Within r2SCAN-D4//ωB97X-D3(BJ), gaseous Ti(NHMe)(NMe2)3 (name: tris(dimethylamido)(methylamido)titanium) (remark: not checked against measurements) is found to have an IE_v of 6.90 eV, an ionization energy (adiabatic) of 6.52 eV, an AEA of 0.08 eV and a vertical detachment energy of the anion of 0.52 eV. the TS of the protolysis GeClF<sub>3</sub>(g) + HF(g) → GeF<sub>4</sub>(g) + HCl(g) (on the S = 0 spin surface) was studied in ωB97X-D3(BJ), where its abs(ν<sub>imag</sub>) equals 587 cm-1 and its sum of Hirshfeld atomic charges Σq over the fragment from reactant 1 equals -0.05 e. Within HSE06-D3(BJ)//r2SCAN+rVV10, the etch reaction HfF4(s) + en(g) → HfF4(en)(g) (en = ethylenediamine) of bulk HfF4 in C2/c (remark: only r2SCAN+rVV10 has a lab check's verdict) is found to have an overall ΔE per removed atom of 0.51 eV. Within HSE06 on r2SCAN+rVV10 geometries, wz-GaN:Sr,Zr with 25% Sr and 25% Zr as percentages of all cation sites (zero stress, single Ga<sub>24</sub>Sr<sub>12</sub>Zr<sub>12</sub>N<sub>48</sub> SQS, lowest-energy unconstrained switching path found, 48 f.u. reversed) (remark: not checked against measurements) is found to have a polarization reversal barrier of 19.9 meV per formula unit.